* Pt₄K₂H (space group #160): r2SCAN meta-GGA volume 17.4 Å³ per atom
* Hf3BN (space group R-3m): r2SCAN meta-GGA magnetic moment 0.00 μB per atom
* tungsten disulfide (space group #194), (0001)-oriented surface: band alignment (HSE06, as a correction to r²SCAN+rVV10) margin for making hydrogen at pH 7 by HSE06 0.07 eV, margin for making oxygen at pH 7 by HSE06 -0.01 eV, limiting margin for splitting neutral water by HSE06 at the most stable face -0.01 eV
* PbIr₈ThSr₂Ge₂Si₆ (space group #123): r2SCAN meta-GGA bulk modulus 124 GPa
* LuBi(BO3)2 (space group R-3): r2SCAN meta-GGA magnetic moment 0.00 μB per atom
* Cs₂Mg₂NH₂Br₅ (space group #38): r²SCAN+rVV10 shear modulus 8 GPa, Young's modulus 20 GPa
* Al₂ZnGeAs₄ (space group #121): DD-r²SCANH with spin-orbit coupling excess of the least direct gap over the band gap by DD-r2SCANH 0.22 eV
* copper(I) perrhenate (space group #62): r²SCAN+U+rVV10 calculated band gap 1.45 eV